First-principles data

[rVV10] NbSTe (Cm): average volume per atom = 24.4 A^3/atom
[DFT (PBEsol)] double perovskite LiLa2NbO6, -0.5% uniaxial strain parallel to [001] (remark: doubtful): directionally averaged hole effective mass (harmonic mean) = 2.151 m_0
[PET-OMat-S (machine-learned potential)] VCrNi12In2 (I4/mmm): ΔH_f = -0.11 eV/atom
[HSE06 hybrid DFT] LuScMn4C4 (F222): calculated electronic band gap = 0.00 eV